Q: What does LDA give for monoclinic W5S6Se4 (space group Cm, no. 8) (-2.4% (001) biaxial strain, out-of-plane dimension fixed) (remark: doubtful)?
A: The average electron effective mass is 0.49 m_e.

Task: estimate the r2SCAN result for tetragonal Sr3ZrTi2O9 (space group P4/mmm, no. 123).
Answer: average electron effective mass 0.69 m_e

Q: What does PBE give for beta-quartz SiO2 (-2.4% biaxial strain parallel to (11-20))?
A: The average electron effective mass is 0.76 m_e.
Measurements on SiO2 (amorphous) find an electron mass of 0.5 m_e (film, tunnelling effective mass, thermally grown thin oxide, Fowler-Nordheim tunnelling).

Task: estimate the r2SCAN result for rhombohedral AlF3 (keeping the GaF3 lattice).
Answer: average electron effective mass 0.55 m_e

Q: What does optB88-vdW give for bronze-phase TiO2?
A: The average electron effective mass is 1.95 m_e.
Experiment gives TiO2 (anatase, I41/amd) an electron mass of 1 m_e (approximate).

Q: What does optB88-vdW give for orthorhombic Mo2STe3 (space group Imm2, no. 44) (-0.5% biaxial strain parallel to (010))?
A: The average electron effective mass is 0.67 m_e.

Task: estimate the PBEsol result for orthorhombic Hf3ZrO8 (space group Pmm2, no. 25).
Answer: average electron effective mass 0.93 m_e

Task: estimate the LDA result for tetragonal Sn2SrCaHf4O12 (space group I4/mmm, no. 139).
Answer: average electron effective mass 0.45 m_e

Task: estimate the LDA result for Mg2TiO4 (space group P4122) (-4.5% biaxial strain in the (001) plane).
Answer: average electron effective mass 2.67 m_e

Task: estimate the LDA result for orthorhombic Al4P3As (space group Amm2, no. 38).
Answer: average electron effective mass 0.31 m_e

Q: What does LDA give for monoclinic Ge3Si3N8 (space group Cc, no. 9) (+2.4% (001) biaxial strain, out-of-plane dimension fixed)?
A: The average electron effective mass is 0.38 m_e.

Q: What does PBEsol give for trigonal GeC (space group P3m1, no. 156) (-1.5% biaxial strain parallel to (0001))?
A: The average electron effective mass is 0.75 m_e.

Task: estimate the LAK result for monoclinic Sn2O3 (space group P2_1/c, no. 14).
Answer: average electron effective mass 0.87 m_e

Task: estimate the rev-vdW-DF2 result for GeSnO2 (space group P4mm).
Answer: average electron effective mass 0.29 m_e

Task: estimate the GFN1-xTB (tight binding) result for w-BN (space group P63mc) (+2.4% uniaxial strain along [1-100], other dimensions held).
Answer: average electron effective mass 1.05 m_e

Task: estimate the r2SCAN result for LaYH6O6 (space group P-6) (+2.4% biaxial strain in the (0001) plane, other dimensions held).
Answer: average electron effective mass 0.60 m_e

Q: What does vdW-DF2 give for tetragonal CdSnO2 (space group P4mm, no. 99)?
A: The average electron effective mass is 0.71 m_e.

Task: estimate the PBE result for rhombohedral CrCoO3 (space group R3c, no. 161) (remark: not the ground state; doubtful).
Answer: average electron effective mass 4.16 m_e

Q: What does LDA give for a sheet of SnSb2Te4 (+1.5% biaxial strain in its plane)?
A: The average electron effective mass is 0.09 m_e.

Task: estimate the LDA result for monoclinic GeSiN2O (space group Cc, no. 9) (+1.5% biaxial strain parallel to (001)).
Answer: average electron effective mass 0.45 m_e

Q: What does PBE give for HfTiI8 (space group P2) (remark: doubtful)?
A: The average electron effective mass is 2.19 m_e.

Q: What does PBEsol give for pyrochlore Lu2Ti2O7?
A: The average electron effective mass is 0.94 m_e.

Task: estimate the PBE result for Ga5P4As (space group I-4m2).
Answer: average electron effective mass 0.08 m_e

Task: estimate the LDA result for trigonal Si3Ge2Sn (space group P3m1, no. 156) (remark: doubtful: the gap is so narrow that the bands may be inverted).
Answer: average electron effective mass 0.28 m_e

Q: What does PBEsol give for orthorhombic HfTi3O8 (space group Cmmm, no. 65) (+1.5% biaxial strain parallel to (010)) (remark: doubtful)?
A: The average electron effective mass is 1.03 m_e.

Q: What does PBE give for rhombohedral MgZnO2 (space group R3m, no. 160) (under 6 GPa)?
A: The average electron effective mass is 0.24 m_e.

Q: What does PBE give for rhombohedral AuLi5Cl6 (space group R3, no. 146)?
A: The average electron effective mass is 0.60 m_e.

Q: What does LDA give for layered Li2MnO3 (space group C2/m, no. 12) (remark: doubtful)?
A: The average electron effective mass is 3.35 m_e.

Task: estimate the LDA result for GaP (space group R-3m).
Answer: average electron effective mass 0.27 m_e
Experimentally, GaP (zincblende, F-43m) has an electron mass of 0.35 m_e.

Q: What does r2SCAN give for 4H-ZnS?
A: The average electron effective mass is 0.20 m_e.
Experimentally, ZnS (phase not stated) has an electron mass of 0.28 m_e (at Γ).

Task: estimate the PBE+D3(BJ) result for trigonal Ga4TeSe3 (space group P3m1, no. 156) (under 3 GPa).
Answer: average electron effective mass 0.30 m_e

Task: estimate the PBE result for rutile HfO2.
Answer: average electron effective mass 0.75 m_e